Computed values

According to r2SCAN, Ca₃MgC₆ (space group Pm, No. 6) (remark: doubtful: the cell and its end members may not have kept one structure) has a mixing enthalpy with respect to Pnnm Mg₂C₃ and Pnnm Ca₂C₃ of 16.79 meV atom⁻¹.